DFT results

Task: estimate the BEEF-vdW result for C3TaTiW [P-6].
Answer: formation energy -0.1 eV/atom

Q: What does r2SCAN give for Al5N2P3 [R3m]?
A: The formation energy is -0.7 eV/atom.

Measurements on CrSi2 (P6222) find a formation enthalpy of -0.334 eV/atom (298 K).
Q: What does RPA@PBEsol give for CrSi2 [P4/mmm] (remark: not the ground state; doubtful: it includes the strain energy of another functional's geometry)?
A: The formation energy is -0.1 eV/atom.

Q: What does rVV10 give for HfSn2S6 [R-3]?
A: The formation energy is -0.8 eV/atom.

Q: What does PET-OMat-S (machine-learned potential) give for Al3Ga4N7 [R3m]?
A: The formation energy is -0.6 eV/atom.

Task: estimate the AM05 result for InKO2 [P63/mmc] (remark: doubtful: it includes the strain energy of another functional's geometry).
Answer: formation energy -1.5 eV/atom

Q: What does PBEsol give for Cd2HgS2Se [Imm2]?
A: The formation energy is -0.5 eV/atom.

Task: estimate the BEEF-vdW result for AgF6PbRb [P312].
Answer: formation energy -2.1 eV/atom

Task: estimate the r2SCAN+SOC result for Ag2PbS4Zn [I-4] (remark: doubtful: it includes the strain energy of another functional's geometry).
Answer: formation energy -0.4 eV/atom

Q: What does LAK give for KTlLi3I5 [Cm] (remark: doubtful: it includes the strain energy of another functional's geometry)?
A: The formation energy is -1.5 eV/atom.

Q: What does PBEsol give for RbAuO2 [Cmcm]?
A: The formation energy is -0.9 eV/atom.

Task: estimate the TPSS result for CdCs2H4 [I4/mmm].
Answer: formation energy -0.1 eV/atom

Task: estimate the MS2 result for AlBaGa2Hg [I-4m2] (remark: doubtful: it includes the strain energy of another functional's geometry).
Answer: formation energy -0.4 eV/atom

Q: What does PBEsol+D3 give for BiI2PSe2 [Pm]?
A: The formation energy is -0.4 eV/atom.

Task: estimate the HSE06 result for As4MgO8 [P-1] (remark: doubtful: it relaxed to a cell whose proportions differ from the given one's by over 8%).
Answer: formation energy -1.3 eV/atom

Task: estimate the SevenNet-0 (machine-learned potential) result for CGa2O [I-42d].
Answer: formation energy -0.5 eV/atom

Task: estimate the r2SCAN result for La4Ti2MgZnN2 [I4/mmm].
Answer: formation energy -0.8 eV/atom

Task: estimate the PBEsol result for Sc4Mo4Sn3Ge [I4mm].
Answer: formation energy -0.3 eV/atom

Q: What does r2SCAN give for AlGaInN3 [P3m1]?
A: The formation energy is -0.7 eV/atom.

Q: What does PBEsol give for Li3NaSe4Zr [P-43m]?
A: The formation energy is -1.2 eV/atom.

Q: What does rev-vdW-DF2 give for CuTi5 [Cmmm] (remark: doubtful: it includes the strain energy of another functional's geometry)?
A: The formation energy is 0.0 eV/atom.

Task: estimate the r2SCAN+D4 result for NaAlS2 [R-3m].
Answer: formation energy -1.2 eV/atom

Q: What does PBEsol give for AlH3Na3Sb3Sc2 [R3]?
A: The formation energy is -0.3 eV/atom.

Q: What does SG4 give for AlSiY [P-62m]?
A: The formation energy is -0.7 eV/atom.

Task: estimate the LDA result for SeZr2 [P-3m1].
Answer: formation energy -0.9 eV/atom

Q: What does PBEsol give for Au2Ga2HfSr [P-6m2]?
A: The formation energy is -0.7 eV/atom.

Task: estimate the LDA result for ordered NaIn0.5Ga0.5Te2 [I-42m].
Answer: formation energy -0.5 eV/atom

Q: What does HSE06 give for TaAs2 [P6422]?
A: The formation energy is -0.2 eV/atom.

Task: estimate the PBEsol result for ordered Sn0.5Ge0.25Si0.25O2 [C2/m].
Answer: formation energy -1.9 eV/atom

Q: What does LDA give for HIOTh [R-3m]?
A: The formation energy is -2.4 eV/atom.

Task: estimate the PBEsol result for ordered Sn0.125Ge0.125Si0.75 [R3m].
Answer: formation energy 0.1 eV/atom

Task: estimate the LDA result for Zr4AlC2Sb [P-6m2] (remark: doubtful: it includes the strain energy of another functional's geometry).
Answer: formation energy -0.8 eV/atom